DFT results

compound, symmetry, case, functional, remark, workfunction [eV]
Mn2ZnC, -, "(11-20) film, about 8 Å thick (on the ordered crystal's own axes), with Fe for the outermost Mn", GGA-PBEsol, -, 4.46
YScSb (yttrium scandium antimonide), "P4/nmm, tetragonal", "(100) surface, 8.6 Å thick film", HSE, -, 3.52
(110)-oriented Ti2Nb2CN3 surface, "P4mm, tetragonal", 10.8 Å thick film, N12, -, 2.98
CaFeNiAs2 (calcium iron nickel arsenide), -, "(100) film, approx. thickness 8 Å, Bi instead of the outermost As", HSE, doubtful, 4.11
WSeTe, -, "Ga substituting for W in a sheet, 6.25% Ga", GGA-PBEsol, -, 4.73
V8Cr, I4/mmm, "(100) surface, 17.7 Å film", HSE, -, 3.69
LaMn3Ge2, P63/mmc, "(10-10) surface, 10.5 Å film", HSE, doubtful, 4.14
TaTi2Si3 (tantalum titanium silicide), "P2/m, monoclinic", "(100) surface, 11.2 Å thick film", GGA-PBEsol, -, 3.56
Ag2Te3 (silver telluride), "Immm, orthorhombic", "(001) surface, 14.9 Å thick film", HSE, -, 5.13
intermetallic Mg3AuAg2, -, "(101) film, slab thickness ca. 9 Å, Miller indices {310} referred to the underlying cubic lattice", GGA-PBEsol, -, 3.72
(101)-oriented intermetallic Nb4VRu surface, "P4/mmm, tetragonal", 9.0 Å thick film, HSE, -, 3.52
Ba2Cu6P3 (barium copper phosphide), "P-62m, hexagonal", "(10-10) surface, 20.0 Å thick film", r²SCAN, "doubtful: the cells may differ in a second way, such as a distortion that only some of them made, so their differences needn't come from the stated change", 2.60
(110)-oriented Zr2AsN surface, "P4/mmm, tetragonal", 7.6 Å thick film, r²SCAN, -, 3.45
FeAuSb4, P21/c, "(010) surface, 12.8 Å film", HSE, doubtful, 4.13
(0001)-oriented intermetallic WCuAl surface, "P3_112, trigonal", 4.2 Å thick film, DFT-LDA, -, 4.67
(10-10)-oriented intermetallic MoCo5 surface, "P-62m, hexagonal", 11.3 Å thick film, r²SCAN+rVV10, doubtful, 4.64